First-principles data

PBEsol + defect scattering theory predicts that a substitutional Cu impurity at the Al site in Al$_{3}$Nb (#139) (Al 2b site, D0_22 structure) (remark: not checked against measurements; only the initial slope, as a whole at.% may add far less; may not be converged with the cell's size) has a Tr(Δρ$_{0}$)/(3c) (c → 0) of 78.0 μΩ cm per at.%. CCSD(T)//ωB97X-D3(BJ) gives the gas-phase dissociative ionization e⁻ + MgMe2 → MgMe + CH3⁺ + 2 e⁻ (remark: not checked against measurements) a thermochemical onset at 0 K of 12.56 eV. r²SCAN+rVV10 predicts that the etch step *PtF5 + *F → PtF6(g) (the Pt is an adatom, and takes F from the terrace) on Pt(111) with 0.9 F per nm² on its terrace (1.07 nm² cell) (remark: not checked against measurements; its electronic state is in doubt; other bonds change too; the open-shell product is less sure) has a reaction energy to the separated products of 4.03 eV, a desorption energy of the gaseous reaction product of 3.93 eV and an E$_{des}$ of the product from its lowest-energy adsorbed state found of 3.84 eV. r²SCAN predicts that C (Fd-3m) (under a constant hydrostatic tension of 2 GPa, in shear on (111) along [11-2], other stresses relaxed, stress and strain counted from the hydrostatic state) has an interatomic distance of the C-C neighbours stretched most by the load at 0% strain in shear of 1.543 Å, an interatomic distance of the C-C neighbours stretched most by the load at 1.4% strain in shear of 1.549 Å, an interatomic distance of the C-C neighbours stretched most by the load at 3.5% strain in shear of 1.558 Å, an interatomic distance of the C-C neighbours stretched most by the load at 7% strain in shear of 1.572 Å, an interatomic distance of the C-C neighbours stretched most by the load at 10.5% strain in shear of 1.586 Å and an interatomic distance of the C-C neighbours stretched most by the load at 14% strain in shear of 1.601 Å. ωB97M-V//r²SCAN+rVV10 gives atomic Cl adsorbed on Ge(110), with one H on each top Ge atom (adsorbate density 0.74 nm^-2) (remark: not checked against measurements; a bond of the surface opens) a ΔE$_{ads}$ (negative means binding) of -1.48 eV and an adsorption energy relative to ½ Cl$_{2}$ of -0.23 eV. HSE06 gives Ge on N's site in beta-Si3N4 (P63/m) (charge +2, spin 1/2, on the N site with 3 Si at a mean 1.73 Å, about C1 symmetry, nucleus: Si with 3 N at 1.69 to 1.72 Å and 1 Ge at 2.23 Å, 2.23 Å from the atom with the most spin) (remark: this charge is never the stable one; the isotropic part lacks core polarization) a ²⁹Si principal hyperfine coupling constant (smallest in magnitude) of -12.9 MHz, an intermediate-magnitude principal value of the ²⁹Si hyperfine tensor of -13.2 MHz and a silicon-29 hyperfine interaction along the principal axis of strongest coupling of -26.1 MHz. rev-vdW-DF2 gives AlCl₃ adsorbed on the clean Nb(110) surface (adsorbed without dissociation, 0.81/nm²) (remark: the same calculation in r2SCAN+rVV10 missed its lab check; counts from the monomer, though the vapour can be largely dimers; at best metastable, as a reacted form is lower in r2SCAN+rVV10) a ΔE$_{ads}$ (negative means binding) of -2.41 eV. r²SCAN+rVV10//rev-vdW-DF2 predicts that the reaction CH* → C* + H* on Rh(211) (remark: not checked against measurements; the slab's lower magnetic state isn't used) has a reaction energy with each species adsorbed separately of -0.24 eV. PBE0-D3(BJ)/SMD//B3LYP-D4 gives the scission of the Si-N bond of SiF$_{3}$-N(SiH$_{3}$)$_{2}$ (a Si3N4 model cluster) by H$_{2}$F$_{3}$⁻ in aqueous solution (3 extra explicit H2O, [etchant] = 1 M, associative pathway) (remark: this method missed its lab check; ωB97M-V's Si-N barriers are far below those from measured etch rates) a ΔG‡(25 °C, largest rise from reactants or any earlier minimum) of 39.7 kJ/mol and a log10 k (Eyring, per bond, k in s⁻¹, 25 °C, 1 M etchant) of 5.8. RPBE//r²SCAN+rVV10 predicts that formerly bare AlN(10$\bar{1}$0) after exchanging 1.1 N per nm² for Br at 3 Br per N (surface unit cell of 0.93 nm²) has a surface-modification-induced change in vacuum level relative to the electrostatic potential at the slab center of 0.97 eV. transition-state theory on HSE06-D3(BJ)//r²SCAN+rVV10 with a ωB97M-V cluster correction gives the etch step (*O)SiF3 + HF(g) → *OH + SiF4(g) (HF breaking the last Si-O back bond, with a neighbouring group of the surface as the proton's relay; once the site has reacted with 2 HF) on SiO$_{2}$ (amorphous, free surface OH: 1.4 nm⁻²) (Si site, reactant r(Si-F) = 1.56, 1.57, 1.58 Å and r(Si-O) = 1.59 Å, rupture of the 1.59 Å bond, A$_{cell}$ = 1.45 nm²) (remark: r2SCAN+rVV10 missed its lab check on barriers; a lower path may exist; one patch of a glass that a learned potential made; one site of one small amorphous model; the surface is metastable, as it has a lower form) a log10 of the rate of passage through the TS in s⁻¹ per free site from the gas-phase reactant at 1 Torr and 25 °C of -24.6, a log10 of the rate of passage through the TS in s⁻¹ per free site from the gas-phase reactant at 1 Torr and 250 °C of -13.1, a log10 of the rate of passage through the TS in s⁻¹ per free site from the gas-phase reactant at 1 Torr and 600 °C of -6.9, a log₁₀[k(25 °C)/s⁻¹] for reaction from the adsorbed complex of -20.9, a log₁₀[k(250 °C)/s⁻¹] for reaction from the adsorbed complex of -6.8 and a log₁₀[k(600 °C)/s⁻¹] for reaction from the adsorbed complex of 0.7. RPBE on r²SCAN geometries predicts that Li on Co's site in CoSi2 (Fm-3m) (remark: not checked against measurements) has a solution energy of Li relative to bulk Li and bulk Co of 2.29 eV. RPBE on r²SCAN+rVV10 geometries predicts that one Cd atom on free-standing pristine monolayer InSe (remark: the same calculation in r2SCAN+rVV10 missed its lab check) has a binding energy at the global-minimum site with respect to the free atom, positive if bound of -0.18 eV and an E$_{TS}$ (through-sheet penetration, free atom = 0) of 2.00 eV. rev-vdW-DF2 gives CH$_{3}$ on Al/Sc-terminated Al$_{3}$Sc(111) with 13.8 preadsorbed Al atoms/nm² (1.16 nm² surface supercell) a shortest interfacial C–Al bond, adsorbate C to surface Al of 2.02 Å and a d_C–H of the adsorbed species of 1.10 Å. LAK predicts that Al$_{3}$Ir (#194) (remark: not checked against measurements; the lattice has imaginary phonons at 295 K in one or more functionals) has a combined area of the spin-up and spin-down Fermi surfaces of 11.1 Å⁻², an average Fermi velocity of 6.66 ×10⁵ m/s and a density of states at the Fermi level of 0.225 states/(eV atom). HISS gives interstitial H in amorphous In-Zn-O with an In/Zn atomic ratio of 1/1 (site average) (remark: a learned potential made the glass; not checked against measurements; leaves out levels buried in the valence band, so may be too shallow; some of its traps are shallow in r2SCAN, and may ionise in a larger cell) a filled Kohn-Sham defect level relative to the conduction band minimum (charge -1, as a hydroxyl beside two trapped electrons) of -0.99 eV. r²SCAN+rVV10 gives the reaction Al-O + H2 → Al-H + H-O of one molecule with one Al-O bond in non-crystalline Al$_{2}$O$_{3}$ (single typical site: bond length 1.83 Å, Al under attack with 5 O neighbors, departing O with 3 Al neighbors and angles to the bond of 98° and 107°) (remark: not checked against measurements; a learned potential made the glass; the search is unsure in glasses with a metal) an energy of the pre-reaction complex relative to the gas-phase molecule and the bare glass of 1.14 eV. HISS predicts that a Ga-on-N antisite defect in hexagonal GaN (total magnetic moment 0 μB for q = +4 and 1 μB for q = +3) (remark: one charge is never the lowest (negative U); an unsure charge correction) has a generalised configuration coordinate offset ΔQ between the +4 and +3 charge states of 2.49 amu^½ Å and a maximum atomic displacement between charge states +4 and +3 of 0.17 Å. optB86b-vdW on r²SCAN geometries predicts that a substitutional Ru impurity at the C site in TaC (#225) (rich conditions defined by equilibrium with the elemental solids or by vacancy formation energies falling to zero, other intermetallic or compound phases disregarded) (remark: not checked against measurements) has a heat of solution of bulk ruthenium at the Ta-rich limit of 4.87 eV and a heat of solution of bulk ruthenium at the C-rich limit of 5.47 eV. ωB97X-D3(BJ) predicts that gaseous CF2Cl (name: chlorodifluoromethyl radical) has a mode 1 harmonic frequency (6 modes sorted low to high) of 370 1/cm, a mode 2 harmonic frequency (6 modes sorted low to high) of 431 1/cm, a mode 3 harmonic frequency (6 modes sorted low to high) of 599 1/cm, a mode 4 harmonic frequency (6 modes sorted low to high) of 778 1/cm, a mode 5 harmonic frequency (6 modes sorted low to high) of 1188 1/cm and a mode 6 harmonic frequency (6 modes sorted low to high) of 1247 1/cm. scalar-relativistic r²SCAN predicts that an isolated pair of neutral In and Te atoms (lowest electronic state found, positive if the Te end is positive) has an electric dipole moment μ(r = 0.8 Å) of -0.27 D, an electric dipole moment μ(r = 0.9 Å) of 0.22 D, an electric dipole moment μ(r = 1 Å) of 0.61 D, an electric dipole moment μ(r = 1.1 Å) of 0.82 D, an electric dipole moment μ(r = 1.2 Å) of 0.68 D and an electric dipole moment μ(r = 1.3 Å) of 0.42 D. HSE06 on r²SCAN geometries predicts that an In atom (bonded to 6 O at 2.13 to 2.29 Å) in amorphous In$_{2}$O$_{3}$ (a-In$_{2}$O$_{3}$) (pristine structure from quench run 1) (remark: such values missed their lab check, which had only other elements; a learned potential made the glass) has a ¹¹⁵In nuclear quadrupole coupling constant (C_Q) of 162 MHz. B2GP-PLYP-D3(BJ)//ωB97X-D3(BJ) gives the gas-phase dissociative ionization e⁻ + InMeEt → InMe⁺ + C2H5 + 2 e⁻ (remark: not checked against measurements) a thermochemical onset at 0 K of 8.14 eV. harmonic transition-state theory on rev-vdW-DF2 predicts that MoO(NH)Cl$_{2}$* decomposition to MoO(NH)Cl* + Cl* over Mo/N-terminated β-Mo$_{2}$N(001) (remark: this method missed its lab check on barriers; the program warned about an electronic state) has a log10 k$_{fwd}$ (s⁻¹) at 200 °C of 9.0, a log10 k$_{fwd}$ (s⁻¹) at 300 °C of 9.7, a log10 k$_{fwd}$ (s⁻¹) at 400 °C of 10.2 and a log₁₀(k_−1/s⁻¹), reverse step, per site with θ = 1 for each reacting adsorbate, T = 300 °C of 11.9. r²SCAN predicts that a Zn atom (bonded to 4 O; to 5 O without the defect; 2.42 Å from the defect) at an O vacancy (charge 0; the missing O was bonded to 1 In, 1 Ga and 1 Zn; nearest metals Ga at 1.8 Å, In at 2.1 Å, Zn at 2.4 Å, Ga at 2.8 Å and Ga at 3.2 Å) in amorphous InGaZnO$_{4}$ (a-InGaZnO$_{4}$) (remark: such values missed their lab check; a learned potential made the glass; it may ionize in a larger cell) has a C_Q(⁶⁷Zn) of 41.7 MHz and an asymmetry parameter η of the electric field gradient tensor of 0.13. DD-PBE0 on HSE06 geometries predicts that a missing O atom neighboring a H interstitial defect in zircon-type HfSiO$_{4}$ (charge 0, spin 1/2, about Cs symmetry, nucleus: Hf with 7 O at 2.10 to 2.31 Å and 1 H at 2.33 Å, 3.66 Å from the atom with the most spin) (remark: this charge is never the stable one) has a N↑ − N↓ in the atom's Voronoi cell of 0.188 electrons. r²SCAN predicts that an O atom (neighbours Ga at 1.80 Å (which has 4 O), In at 2.13 Å (6 O), In at 2.14 Å (6 O)) in In-Ga-Zn oxide (amorphous, 4:1:1 metal atomic ratio) (pristine structure from quench run 4) (remark: not checked against measurements; a learned potential made the glass) has an initial-state oxygen 1s core-electron binding energy minus its mean value in the film without defects of -0.04 eV. r²SCAN gives wurtzite BeO with 16.7% Mg on the cation sublattice (zero external stress, random alloy modelled by one Be$_{40}$Mg$_{8}$O$_{48}$ SQS, no domain walls) (remark: not checked against measurements) a stiffness matrix element C11 of 367 GPa, a stiffness matrix element C12 of 129 GPa, a stiffness matrix element C13 of 111 GPa, a stiffness matrix element C33 of 358 GPa and a stiffness matrix element C44 of 118 GPa. LDA gives antipolar orthorhombic (Pbca) Hf0.5Zr0.5O2 with Y on 6.25% of the cation sites and compensating vacancies on 1.56% of the O sites (clamped to the polar phase's (111) plane at +3% biaxial strain, in its own lowest orientation, one quasi-random Hf15Zr15Y2O63 cell) (remark: not checked against measurements) an energy above the polar Pca2_1 film of -5.8 meV per formula unit. RPBE//r²SCAN+rVV10 gives the etch step *ReCl2 + *Cl → ReCl3(g) (the Re is an adatom, and takes Cl from the terrace) on (0001) surface of rhenium carrying 1.0 Cl per nm² on the terrace (surface unit cell of 1.05 nm²) (remark: not checked against measurements) an E$_{rxn}$ to the adsorbed product state of 0.93 eV. HSE06+D3(BJ)//r²SCAN+rVV10 predicts that Pd_1 on monolayer MoS$_{2}$ (remark: the same calculation in r2SCAN+rVV10 missed its lab check on metal adatoms) has an atomic adsorption energy with respect to the isolated atom (negative means binding) of -2.274 eV. r²SCAN+rVV10 gives a Pbcn HfO$_{2}$ (101) slab in vacuum (12 cation layers) (bare slab, Miller indices for a 4.9 × 5.7 × 5.2 Å cell) (remark: not checked against measurements) a mean bond length in cation plane 1 from each surface, averaged over both sides of 2.075 Å, a mean bond length in cation plane 2 from each surface, averaged over both sides of 2.094 Å, a mean bond length in cation plane 3 from each surface, averaged over both sides of 2.072 Å, a mean bond length in cation plane 4 from each surface, averaged over both sides of 2.080 Å, a mean bond length in cation plane 5 from each surface, averaged over both sides of 2.080 Å and a mean bond length in cation plane 6 from each surface, averaged over both sides of 2.081 Å.